{"formula": "NiSi", "sg": "Pnma", "case": "V_Si–F complex", "xc": "DFT (r2SCAN)", "remark": "not checked against measurements", "log₁₀(N_vac/N_host) for a trapped F fraction of 0.5 at T = 100 °C": -33.3, "log₁₀(N_vac/N_host) for a trapped F fraction of 0.5 at T = 400 °C": -18.6, "log₁₀(N_vac/N_host) for a trapped F fraction of 0.5 at T = 800 °C": -11.7}
{"formula": "RuSi", "sg": "Pm-3m", "case": "V_Si–F complex", "xc": "DFT (r2SCAN)", "remark": "not checked against measurements", "log₁₀(N_vac/N_host) for a trapped F fraction of 0.5 at T = 100 °C": -37.5, "log₁₀(N_vac/N_host) for a trapped F fraction of 0.5 at T = 400 °C": -21.0, "log₁₀(N_vac/N_host) for a trapped F fraction of 0.5 at T = 800 °C": -13.3}
{"formula": "Pd2Si", "sg": "P-62m", "case": "V_Pd–F complex, the lowest of the inequivalent Pd sites", "xc": "RPBE on rescaled r²SCAN geometries", "remark": "not checked against measurements", "log₁₀(N_vac/N_host) for a trapped F fraction of 0.5 at T = 100 °C": -12.8, "log₁₀(N_vac/N_host) for a trapped F fraction of 0.5 at T = 400 °C": -7.5, "log₁₀(N_vac/N_host) for a trapped F fraction of 0.5 at T = 800 °C": -5.1}
{"formula": "CuAl2", "sg": "I4/mcm", "case": "V_Al–F complex", "xc": "r²SCAN+rVV10 on rescaled r²SCAN geometries", "remark": "not checked against measurements", "log₁₀(N_vac/N_host) for a trapped F fraction of 0.5 at T = 100 °C": -10.2, "log₁₀(N_vac/N_host) for a trapped F fraction of 0.5 at T = 400 °C": -6.0, "log₁₀(N_vac/N_host) for a trapped F fraction of 0.5 at T = 800 °C": -4.1}
{"formula": "TaC", "sg": "Fm-3m", "case": "V_Ta–F complex", "xc": "RPBE on rescaled r²SCAN geometries", "remark": "not checked against measurements", "log₁₀(N_vac/N_host) for a trapped F fraction of 0.5 at T = 100 °C": -41.7, "log₁₀(N_vac/N_host) for a trapped F fraction of 0.5 at T = 400 °C": -23.4, "log₁₀(N_vac/N_host) for a trapped F fraction of 0.5 at T = 800 °C": -15.0}
{"formula": "CoSi", "sg": "P2_13", "case": "V_Co–F complex", "xc": "RPBE on rescaled r²SCAN geometries", "remark": "not checked against measurements", "log₁₀(N_vac/N_host) for a trapped F fraction of 0.5 at T = 100 °C": -38.1, "log₁₀(N_vac/N_host) for a trapped F fraction of 0.5 at T = 400 °C": -21.5, "log₁₀(N_vac/N_host) for a trapped F fraction of 0.5 at T = 800 °C": -13.8}
{"formula": "Cu", "sg": "Fm-3m", "case": "F trapped at a vacancy", "xc": "r²SCAN+rVV10 on rescaled r²SCAN geometries", "remark": "not checked against measurements; it has a very soft mode at the vacancy, so its vibrations are rough", "log₁₀(N_vac/N_host) for a trapped F fraction of 0.5 at T = 100 °C": -32.5, "log₁₀(N_vac/N_host) for a trapped F fraction of 0.5 at T = 400 °C": -18.9, "log₁₀(N_vac/N_host) for a trapped F fraction of 0.5 at T = 800 °C": -12.7}
{"formula": "TiAlN2", "sg": "I4_1/amd", "case": "V_Ti–F complex", "xc": "DFT (r2SCAN)", "remark": "not checked against measurements; the lone vacancy reconstructs, with one Al atom moved from its own site to a site of Ti", "log₁₀(N_vac/N_host) for a trapped F fraction of 0.5 at T = 100 °C": -20.0, "log₁₀(N_vac/N_host) for a trapped F fraction of 0.5 at T = 400 °C": -11.2, "log₁₀(N_vac/N_host) for a trapped F fraction of 0.5 at T = 800 °C": -7.1}